Calculated properties

Task: estimate the r2SCAN+rVV10 result for a C atom (in C9H24HfN3; bonded to 2 H, N and C; one of 3 alike) of the adsorbed product of the step N-H* + Hf(NEtMe)4 → N-Hf(NEtMe)3* + HNEtMe on (101)-oriented α-cristobalite SiO2 with 4.9 × 10¹⁴ surface NH2 groups/cm² (at a coverage of 0.61/nm²) (remark: one of several forms of this termination; the surface is metastable, as it has a lower form; the product may have lower forms).
Answer: d_C-H 1.10 Å, d_C-N 1.46 Å, C–C bond length 1.52 Å and vertical distance above the highest heavy atom of the adsorbate-free surface 2.3 Å